DFT results

orthorhombic FePdB₂ (#38); PBEsol; average DOS within approximately ±0.2 eV of the Fermi level 0.410 states/eV per atom; ⟨vF⟩ 3.536 10⁵ m/s; spin polarisation near the Fermi level -16.59 %; largest local spin magnetic moment μ_spin 1.510 μB
MnBi2Te4, sheet, -0.8% biaxial strain in its plane; PBEsol; electron affinity (EA) 4.15 eV
trigonal Pd₃P₂S₈ (#164), uniaxial strain ∥ [11̄00]: -1.5%; rev-vdW-DF2; CBM effective mass 0.98 m₀
monoclinic Mg₄CdZnAs₄ (#6); PBEsol; minimum optical phonon frequency ω_min at the Γ point (imaginary modes negative) 37.63 1/cm